{"formula": "Ca2LaAg2 intermetallic", "sg": "P4/mbm, #127", "xc": "DFT-r2SCAN", "real dielectric function ε1(633 nm)": -6.5, "imaginary part of the dielectric function at 633 nm": 14}
{"formula": "scandium ruthenium germanide Sc5Ru4Ge", "sg": "P4/mmm, #123", "xc": "DFT-r2SCAN", "real dielectric function ε1(633 nm)": 2.2, "imaginary part of the dielectric function at 633 nm": 14}
{"formula": "Y2Ni4AsP3", "sg": "P-4m2, #115", "xc": "DFT-r2SCAN", "real dielectric function ε1(633 nm)": 3.2, "imaginary part of the dielectric function at 633 nm": 16}
{"formula": "Ca5Pt2Ag2", "sg": "Cmce", "xc": "DFT-r2SCAN", "real dielectric function ε1(633 nm)": -5.1, "imaginary part of the dielectric function at 633 nm": 10}